Calculated properties

Ru in P63/mmc, cleavage through a sheet of interstitial F in the (0001) plane, 3.95 F per nm² or 1 per 4 primitive cells of the plane, neutral cell, cut between atomic planes 2.13 Å apart by PBEsol on rescaled r2SCAN geometries (remark: not checked against measurements) => rigid ΔW_sep per F atom (doped minus pure crystal) -4.07 eV, peak cohesive stress in unrelaxed cleavage, approximated by the stress at r2SCAN's peak-stress opening 26.9 GPa, relative change in maximum cleavage stress with respect to the pristine crystal, estimated at the separation where the r²SCAN traction peaks -36.0 %